Calculated properties

Within transition-state theory on HSE06-D3(BJ)//r²SCAN+rVV10 with a ωB97M-V cluster correction, the etch step (*Ge)GeH3 + *Ge-H → *Ge + *Ge + GeH4(g) (GeH4 leaving, with a neighbour's H; once the site has reacted with 2 H2) on Ge(100)-2×1 with the dangling bond of every dimer atom saturated by one H (1.28 nm² cell) (remark: r2SCAN+rVV10 missed its lab check on barriers) is found to have a barrier-crossing rate constant at 25 °C, expressed as log10(k/s⁻¹) of -13.0, a barrier-crossing rate constant at 250 °C, expressed as log10(k/s⁻¹) of -1.5 and a barrier-crossing rate constant at 600 °C, expressed as log10(k/s⁻¹) of 4.7.
Within transition-state theory on rev-vdW-DF2//r²SCAN+rVV10, the etch step (*O)2SiF(OH) + HF(g) + NH3(g) → (*O)2SiF2 + H2O(g) + NH3(g) (HF replacing OH, with NH3 as the proton's relay) on α-quartz SiO2(0001) with 9.7 geminal silanols per nm² (1.44 nm² cell) (remark: r2SCAN+rVV10 missed its lab check on barriers; a higher saddle may lie on the way; a proton is already shared or passed in the adsorbed state; the products lie above the transition state; the saddle covers only a later part of the step; the saddle may be that of another motion) is found to have a log10 k (k in s⁻¹, reaction from the adsorbed state, 25 °C) of -0.1 and a log10 k (k in s⁻¹, reaction from the adsorbed state, 250 °C) of 6.1.
The reaction O-H* + (O)2Si(OEt)2* → (O)3Si(OEt)* + EtOH (later ligand exchange; following O-H* + Si(OEt)4 → O-Si(OEt)3* + EtOH and then O-H* + O-Si(OEt)3* → (O)2Si(OEt)2* + EtOH; the grafted Si is bonded to two O of the surface) on α-Al₂O₃(0001) hydroxylated to 15.3 bridging OH/nm² (1.37 nm² cell) was studied in transition-state theory on r²SCAN+rVV10 (remark: this method missed its lab check on barriers), where its lg(k/s⁻¹) for passage through the transition state at 100 °C equals -2.0, its lg(k/s⁻¹) for passage through the transition state at 200 °C equals 1.2, its lg(k/s⁻¹) for passage through the transition state at 300 °C equals 3.2 and its lg(k/s⁻¹) for passage through the transition state at 400 °C equals 4.7.
Within transition-state theory on HSE06-D3(BJ)//r²SCAN+rVV10, the reaction CH3* + H* → CH4(g) (recombinative desorption) at the two atoms of the upper terrace's last dimer (Si-CH3 and Si-H) on rebonded SB step model of otherwise clean Si(001)-(2 × 1) (4.73 nm² cell) (remark: r2SCAN+rVV10 missed its lab check on barriers; the steps were kept buckled, though a level form with spins is lower in some methods) is found to have a log10[k(400 °C)/s⁻¹] of -7.2, a log10[k(600 °C)/s⁻¹] of -2.5, a log10[k(800 °C)/s⁻¹] of 0.5 and a log10[k(1000 °C)/s⁻¹] of 2.6.
The etch step (*N)SiF3 + HF(g) + HF(g) → *NH + HF(g) + SiF4(g) (HF breaking the last Si-N back bond, with a second HF as the proton's relay; once the site has reacted with 2 HF) on amorphous Si3N4 with 4.3 NH2 and 4.3 NH per nm² (at a site where one Si atom starts bonded to F at 1.58, F at 1.58, F at 1.58, N at 1.67 Å, 1.16 nm² cell) was studied in transition-state theory on r²SCAN+rVV10 (remark: this method missed its lab check on barriers; a higher saddle may lie on the way; its edge-sharing tetrahedra may be unusually reactive; one patch of a glass that a learned potential made; one site of one small amorphous model; the products lie above the transition state; the surface is metastable, as it has a lower form), where its log10 of the surface reaction rate constant in s⁻¹ at 25 °C, from the adsorbed state equals -11.0, its log10 of the surface reaction rate constant in s⁻¹ at 250 °C, from the adsorbed state equals -1.2 and its log10 of the surface reaction rate constant in s⁻¹ at 600 °C, from the adsorbed state equals 4.0.